DFT results

Q: What does DFT (PBEsol) give for B2 TiAu [#221] (remark: doubtful)?
A: The net moment is 0.34 μB per atom.

Task: estimate the DFT (PBE) result for NdS [Fm-3m] (+2% biaxial strain in the (001) plane, other dimensions held).
Answer: net moment 1.85 μB per atom

Q: What does LAK give for PbBiFeTiO<sub>6</sub> [#44] ((100) plane strained biaxially by -0.5%)?
A: The net moment is 0.50 μB per atom.

Task: estimate the PBE+U result for Ca<sub>7</sub>MnPt<sub>2</sub>O<sub>12</sub> [#155].
Answer: net moment 0.23 μB per atom

Q: What does DFT (PBEsol) give for MnFeNi<sub>2</sub> [#47] ((010) plane strained biaxially by +0.75%)?
A: The net moment is 0.00 μB per atom.

Q: What does r2SCAN meta-GGA give for T′-Pr2CuO4 [I4/mmm] (+1% biaxial strain in the (001) plane)?
A: The net moment is 0.54 μB per atom.

Task: estimate the DFT (PBEsol) result for Co₂GdKO₆ [P4/mmm].
Answer: net moment 1.12 μB per atom

Q: What does r2SCAN meta-GGA give for Na2Co2C3O9 [Amm2]?
A: The net moment is 0.00 μB per atom.